Calculated properties

Compound; Space group; Case; Theory; Remark; Result
unsupported 5-cation-layer (111) slab cleaved from ferroelectric o-Hf0.5Zr0.5O2 (Pca21); -; polar axis c, Hf and Zr in alternate planes, at -1.5% biaxial strain, bare; LDA on r²SCAN+rVV10 geometries; "not checked against measurements; includes the effect of the field from its faces' net charge"; "slab excess energy over the equally strained bulk, divided by the combined area of both faces 1.553 J/m2; energy relative to the unstrained bulk monoclinic (P21/c) phase 467.2 meV per cation"
H at the (11-23)[1-100] symmetric tilt grain boundary in hcp Ru; -; interstitial, 3.63 solute atoms per nm²; DFT (r2SCAN); the solute changed the boundary's structure; "nearest-neighbour H–Ru spacing (minimum) 1.86 angstrom; Bader-analysis charge state of the hydrogen solute (negative = electrons gained) -0.19 e; dilation normal to the GB plane relative to the clean GB 0.06 angstrom"
hexagonal layered ZnO with the atomic layers fixed flat; -; clamped to the wurtzite phase's (0001) plane at -1% biaxial strain; DFT (PBEsol); not checked against measurements; energy difference from the wurtzite film, E − E_film(wurtzite) 302.7 meV per formula unit
HCl on bare Si(111)-(2×2) featuring adatoms and rest atoms; -; coverage 0.65 per nm², reacted: split into Cl (on Si) and H (on Si), 1 Cl-H bond opened; r²SCAN+rVV10; "this method missed its lab check; other products may be lower"; reactive adsorption energy relative to the gas-phase molecule (negative = exothermic) -2.67 eV
single Mo adatom on one layer of pseudomorphic Nb on W(110); -; -; RPBE; "the same calculation in r2SCAN+rVV10 missed its lab check on metal adatoms; the added element's arrangement is assumed"; adsorption energy relative to the free atom (negative = bound) -3.906 eV
pristine molybdenum (110) substrate; -; "C atom (in C4H4S; bonded to H and 2 C, and to Mo of the surface; C-C 1.43 Å, C-surface Mo 2.59 Å) of reacted thiophene (rearranged), coverage 0.89 per nm²"; RPBE ΔSCF on r²SCAN+rVV10 geometries; "its lab check passed, but had no case like this; other products may be lower"; E_B(C 1s) (E_F = 0, calibrated to one experimental line) 284.53 eV
aqueous cleavage of the Si-O bond of SiF-O at a corner of the cage Si4O6, whose other corners bear H (a cluster model of SiO2) by F⁻; -; 3 further explicit waters, etchant at 1 mol/L, an alternative to the lowest path found, associative path; LC-ωPBE-D3(BJ)/SMD//B3LYP-D4; this method missed its lab check; Gibbs free energy barrier at 25 °C (largest rise from the reactants or any preceding minimum) 46.7 kJ mol⁻¹
Ir_5 on monolayer h-BN; -; unreacted with the surface; r²SCAN+rVV10; "this method missed its lab check; the flat form isn't level"; energy of the heaped or upright form less the flat-lying form -1.06 eV
H2Se-adsorbed hydroxylated m-HfO2 (-111) surface, 2.3 bridging and 2.3 terminal OH groups/nm²; -; coverage 0.76 per nm², reacted: split into SeH (on Hf) and H (on O), 1 Se-H bond opened; HSE06-D3//r²SCAN+rVV10; "not checked against measurements; other products may be lower"; reactive adsorption energy relative to the gas-phase molecule (negative = exothermic) -1.31 eV
polar orthorhombic ZrO2 (space group 29) with a cation-site Ti fraction of 12.5%; -; stress-free, one quasi-random Zr28Ti4O64 cell, single domain, axis 1 the long one and 3 along the polarization as counted from fluorite; DFT-LDA; not checked against measurements; "elastic constant C11 360 GPa; elastic constant C22 384 GPa; elastic constant C33 363 GPa; elastic constant C23 123 GPa; elastic constant C13 103 GPa; elastic constant C12 143 GPa"
amorphous mixed oxide of indium, gallium and zinc in the atomic proportions 5:1:6; -; "Zn atom (neighbours O at 1.90, 1.97, 2.00 and 2.17 Å; nearest metal Zn at 2.95 Å; 4.84 Å from the defect) at an O vacancy (charge +1; the missing O was bonded to 1 In, 1 Ga and 1 Zn; nearest metals Ga at 1.8 Å, Zn at 2.1 Å, In at 2.4 Å, Zn at 3.3 Å and Zn at 3.8 Å)"; DFT (r2SCAN); "a learned potential made the glass; it may ionize in a larger cell; this form is never the stable one in HSE06"; "s-orbital spin population in the atom's PAW sphere 0.004 electrons; α minus β p-electron population in the atom's PAW sphere 0.004 electrons; d spin density integrated over the atom's PAW sphere 0.002 electrons"
bare Co(0001); -; "surface Co atom (bonded to 9 Co, and to Cl of the adsorbate; 0.1 Å above the adsorbate-free surface's top heavy atom; one of 7 alike) beside reacted Si2Cl6 (split into Cl3Si2 (on Co) and 3 × Cl (on Co)), coverage 1.19 per nm²"; RPBE ΔSCF on r²SCAN+rVV10 geometries; "its lab check passed, but had no case like this; other products may be lower; about the mean of a spin-split line"; binding energy offset of the cobalt 2p3/2 photoemission peak from the substrate's own peak -0.28 eV
ionizing electron–VO(OH)2 collision in the gas phase that yields the VO(OH) cation, a neutral OH fragment and 2 free electrons; -; -; CCSD(T)//ωB97X-D3(BJ); "not checked against measurements; some of this molecule's thresholds have a large triples correction"; thermodynamic threshold (T = 0 K) 12.92 eV
amorphous Al2O3 on amorphous InGaZn4O7; -; model's only In atom bonded to four O in the amorphous InGaZn4O7 in a stack; PBEsol on HSE06 geometries; "atoms' shifts narrowly missed their lab check; one small model of the interface"; In 3d binding energy shift in the initial-state approximation, relative to the average binding energy in the interior of the amorphous InGaZn4O7 0.17 eV
Ag_1 on clean GaN(10-10); -; -; transition-state theory on r²SCAN+rVV10; "this method missed its lab check on barriers; the prefactor is assumed, and may be tenfold off"; "per-path rate constant for hopping in the direction with the second-lowest barrier at 25 °C 15 s⁻¹; per-path rate constant for hopping in the direction with the second-lowest barrier at 100 °C 2600 s⁻¹; per-path rate constant for hopping in the direction with the second-lowest barrier at 250 °C 960000 s⁻¹; per-path rate constant for hopping in the direction with the second-lowest barrier at 400 °C 2.6e+07 s⁻¹"
gas-phase dissociative ionization e⁻ + CoEt(CO)3 → CoEt(CO)2 + CO⁺ + 2 e⁻; -; -; ωB97M-V//ωB97X-D3(BJ); not checked against measurements; thermodynamic threshold (T = 0 K) 15.16 eV
RuSi; Pm-3m, cubic; Cl_i diffusion, at the highest saddle for diffusion in three dimensions, Cl next to 4 Si and 2 Ru; DFT (r2SCAN); rough, from a coarse k-mesh; defect relaxation volume 27.2 Å^3
gas-phase ligand-exchange pathway from Pt(acac)2 + Zn(C2H5)2 to Pt(C2H5)(acac) + Zn(C2H5)(acac); -; acac: acetylacetonate; PW6B95-D3(BJ)//ωB97X-D3(BJ); not checked against measurements; enthalpy of the singlet transition state relative to the separated reactants at 298 K 77.1 kJ mol⁻¹
fluorine substituting for oxygen in amorphous InGaZnO4; -; charge -1, as a fluoride ion, with two electrons trapped near it, with F bonded to Ga at 1.99 Å, Zn at 2.01 Å, In at 2.35 Å; DFT (r2SCAN); "a learned potential made the glass; in a larger cell the conduction band may take its electrons"; "highest local vibrational mode frequency of the defect (harmonic, frozen host) 383 1/cm; net Bader charge of that fluorine atom -0.80 e"
gas-phase dissociative ionization e⁻ + tBuCHO → tBu⁺ + HCO + 2 e⁻; -; parent molecule: 2,2-dimethylpropanal; r²SCAN-D4//ωB97X-D3(BJ); -; thermodynamic threshold (T = 0 K) 9.85 eV
CoCl2(10-14); -; reaction Co(OCH3)2* → Co vacancy + Co(OCH3)2(g) at a top Co atom (originally bonded to 5 Cl), 1.49 nm² cell; rev-vdW-DF2//r²SCAN+rVV10; not checked against measurements; desorption energy (E_des) of the etch product 2.60 eV
baddeleyite (ZrO2); -; nearest-neighbor H_i–O_i pair, charge -1, C1 symmetry, atom: the defect's O, with 1 H, 3 Zr and 6 O as neighbours; DFT (r2SCAN); -; "on-site force constant along the stiffest axis (all other atoms fixed) 55.3 eV/Å²; second-largest eigenvalue of the single-atom Hessian (all other atoms frozen) 18.6 eV/Å²; lowest eigenvalue of the single-atom Hessian (all other atoms frozen) 10.3 eV/Å²"
hydroxylated α-Al2O3(0001) (15.3 bridging OH/nm²); -; "band of the bend of OH bonded to two Al (mixed with the bend of OH bonded to two Al and Hf; the 3rd highest in wavenumber of 4 such; 5 modes per cell) at the reacting site after the step O-H* + O-HfCl3* → (O)2HfCl2* + HCl (earlier: HfCl4 binds at O-H and loses Cl as HCl), 1.4 nm² cell"; rev-vdW-DF2; "such values missed their lab check in r2SCAN+rVV10; the product may have lower forms; less sure, as it couples to atoms that were held"; intensity-weighted mean harmonic frequency 812 1/cm
aluminum substituting for indium together with added hydrogen near the amorphous Al2O3/amorphous In3GaZn2O8 interface; -; 0.1 Å into the amorphous Al2O3 from interface 1; hybrid DFT (HSE06); "one site in one model; its depth differs with its charge; not checked against measurements"; "hydrogen binding energy (positive when bound, relative to the free atom) for a charge-conserving reaction at q = +2 4.01 eV; energy released on binding a free H atom, with the Fermi level at the valence-band maximum of amorphous In3GaZn2O8 5.10 eV"
gaseous PH2(NCO); -; name: (isocyanato)phosphine; ωB97M-V//ωB97X-D3(BJ); not checked against measurements; "vertical IE 9.91 eV; adiabatic ionization potential 9.32 eV; adiabatic electron affinity (AEA) with the anion as a loose complex of fragments 0.22 eV; vertical detachment energy of the anion (weakly bound fragments) 2.74 eV"
AlAs(110) clean surface; -; reaction P (adatom) + As (top layer) → P (top layer) + As (adatom) (an adatom's exchange into the top layer), 1.36 nm² cell; r²SCAN+rVV10; "not checked against measurements; a lower path may exist"; "E_act 0.80 eV; reverse reaction barrier 0.83 eV"
pristine iridium (111) substrate; -; "Ru atom (in C10H8Ru; bonded to 10 C, and to 2 Ir of the surface) of reacted RuCp2 (split into C10H8Ru (on Ir) and 2 × H (on Ir)), coverage 0.98 per nm²"; PBEsol ΔSCF on r²SCAN+rVV10 geometries; "not checked against measurements; other products may be lower; less sure for a transition metal in a compound"; core-level Ru 3d5/2 binding-energy shift (relative to Ru bonded to 10 C in gaseous RuCp2, after adding the adsorbate-free surface's work function) 0.57 eV
AlH3(N(CH3)3)* → AlH3* + N(CH3)3* on Al/Ni-terminated NiAl(110); -; -; RPBE//rev-vdW-DF2; only an estimate, as no saddle converged; "activation energy (E_a) relative to the adsorbed reactant state 0.64 eV; saddle-point energy with respect to the gaseous reactant -0.42 eV"
CoCl + CH3Cl abstraction channel of the gas-phase CoCl2 + CH3 reaction; -; -; transition-state theory with Eckart tunneling on CCSD(T)//ωB97X-D3(BJ); "not checked against measurements; part of the path wasn't followed, so the barrier may be higher; its basis overbinds saddles with such heavy atoms, so the barrier is probably too low"; "log10 of the bimolecular rate constant in cm³/(molecule·s) at 100 °C (high-pressure limit) -19.5; log10 of the bimolecular rate constant in cm³/(molecule·s) at 200 °C (high-pressure limit) -17.3; log10 of the bimolecular rate constant in cm³/(molecule·s) at 300 °C (high-pressure limit) -15.9; log10 of the bimolecular rate constant in cm³/(molecule·s) at 400 °C (high-pressure limit) -15.0"
S substituting for Al at the metastable form of the coincidence interface of Al3Sc(111) with N-terminated wurtzite AlN(000-1); -; substituting on the most compressed Al site, one solute atom per 1.16 nm², matched at 4:13 surface cells, rotated by 13.9°, AlN strained by 3.2% and 3.2%; DFT (r2SCAN); "not checked against measurements; an idealized interface, with no sites tried inside the AlN; the clean interface may be only metastable"; ΔE_seg from a substitutional site in bulk Al3Sc (negative = attractive) -1.02 eV
an isolated pair of neutral O and Sb atoms; -; lowest electronic state found, relative to the separate atoms; scalar-relativistic Hartree-Fock; not checked against measurements; "energy relative to the separated atoms at R = 0.5 Å 840.1 eV; energy relative to the separated atoms at R = 0.6 Å 474.5 eV; energy relative to the separated atoms at R = 0.7 Å 282.1 eV; energy relative to the separated atoms at R = 0.8 Å 175.4 eV; energy relative to the separated atoms at R = 0.9 Å 112.6 eV; energy relative to the separated atoms at R = 1 Å 71.93 eV"
outward H diffusion step at the CoSi(100) surface terminated by Co and Si; -; the most weakly bound atom of an adsorbed layer of 10.3 H atoms/nm² (8 per cell), with the others left on the surface, from its most stable site up to 2.15 Å deep to that on the surface, no tunneling; BEEF-vdW + harmonic transition-state theory on rescaled rev-vdW-DF2 geometries and vibrations; "not checked against measurements; metastable, as a structure with two adatoms bonded lies lower; rough, as the saddle is mainly a motion of other atoms; almost no barrier, so only a formal rate"; "decadic logarithm of the 200 °C rate coefficient in s⁻¹ 13.0; decadic logarithm of the 300 °C rate coefficient in s⁻¹ 13.1; decadic logarithm of the 400 °C rate coefficient in s⁻¹ 13.1"